Computed values

Ga3ScAl2N6 in P31m, no. 157 was studied in MACE-MPA-0+D3(BJ) (machine-learned potential), where its E_f equals -1.11 eV per atom.